Calculated properties

Ag at the Cu(111)/β-Si$_3$N$_4$(0001) coincidence interface, interfacial solute density of one atom per 0.50 nm², 9:1 surface cells in coincidence at 0°, Si$_3$N$_4$ side strained by -0.3% and -0.3%
functional: r2SCAN meta-GGA
remark: not checked against measurements; an idealized interface, with no sites tried inside the Si3N4; may not be fully relaxed; the conductor would break within itself first; the fracture surfaces are metastable; includes a transfer of charge that parted faces wouldn't have
ΔE$_{seg}$^s, bulk Cu substitutional site → Si$_3$N$_4$ fracture surface (negative if segregation is favored): -0.02 eV

Co at the Σ3 (111)[1-10] symmetric tilt grain boundary in fcc Cu, one solute atom per 0.66 nm²
functional: r2SCAN meta-GGA
remark: not checked against measurements
energy change on moving the solute from a substitutional site in bulk Cu to its most stable site on either fracture surface: 0.01 eV

Zn at the coincidence interface of Cu(111) with Ti-terminated TiN(111), one solute atom per 0.66 nm², matched at 4:3 surface cells, rotated by 30°, TiN strained by -2.4% and -2.4%
functional: r2SCAN meta-GGA
remark: not checked against measurements; an idealized interface, with no sites tried inside the TiN; the conductor would break within itself first
ΔE$_{seg}$^s, bulk Cu substitutional site → TiN fracture surface (negative if segregation is favored): 0.10 eV

Sn at the coincidence interface of Cu(111) with Al-terminated α-Al2O3(0001), one solute atom per 0.72 nm², matched at 13:4 surface cells, rotated by 13.9°, Al2O3 strained by -4.2% and -4.2%
functional: r2SCAN meta-GGA
remark: not checked against measurements; an idealized interface, with no sites tried inside the Al2O3; the cell's two interfaces act on each other across the thin layer; the fracture surfaces are metastable
E$_{seg}$^FS, solute from a bulk substitutional site in Cu to the Cu fracture surface (negative = binding): -1.83 eV

Pd at the Cu/TaN coincidence phase boundary, (111) plane of Cu against the Ta-terminated (0001) plane of WC-type TaN, interfacial solute density of one atom per 0.66 nm², 4:3 surface cells in coincidence at 30°, TaN side strained by -0.6% and -0.6%
functional: r2SCAN meta-GGA
remark: not checked against measurements; an idealized interface, with no sites tried inside the TaN; the host has moments that may be an artifact; the conductor would break within itself first
ΔE$_{seg}$^s, bulk Cu substitutional site → TaN fracture surface (negative if segregation is favored): -0.73 eV

Mg at the Cu(111)‖3C-SiC(111) coincidence interface, SiC being Si-terminated, interfacial solute density of one atom per 0.72 nm², 13:9 surface cells in coincidence at 13.9°, SiC side strained by -1.4% and -1.4%
functional: r2SCAN meta-GGA
remark: not checked against measurements; an idealized interface, with no sites tried inside the SiC; the conductor would break within itself first; includes a transfer of charge that parted faces wouldn't have
ΔE$_{seg}$^s, bulk Cu substitutional site → SiC fracture surface (negative if segregation is favored): -0.96 eV

Co at the coincidence-site-lattice interface Cu(111)/bcc Ta(110), areal solute density 1/0.78 nm⁻², commensurate 14:10 surface cells, θ = 10.2°, ε(Ta) = 3.1%, -2.7%
functional: r2SCAN meta-GGA
remark: not checked against measurements; an idealized interface, with no sites tried inside the Ta; the conductor would break within itself first
E$_{seg}$^FS (solute on the Ta fracture surface vs. substitutional in bulk Cu, negative if bound): -0.26 eV